DFT results

RPBE on r2SCAN geometries run on RuTi (Pm-3m), dissolved Ge, rich limits set by the pure elements or spontaneous vacancies, ignoring other compounds (remark: the same calculation in r2SCAN missed its lab check; this route is in doubt) finished: equilibrium activation energy for diffusion by the Ru vacancy mechanism, relative to its most stable site (Ru-rich limit) = 8.45 eV, Ru-rich equilibrium activation enthalpy of diffusion via V_Ti, with its most stable site as the zero of energy = 4.39 eV, Ti-rich equilibrium activation enthalpy of diffusion via V_Ru, with its most stable site as the zero of energy = 4.77 eV, equilibrium activation energy for diffusion by the Ti vacancy mechanism, relative to its most stable site (Ti-rich limit) = 6.63 eV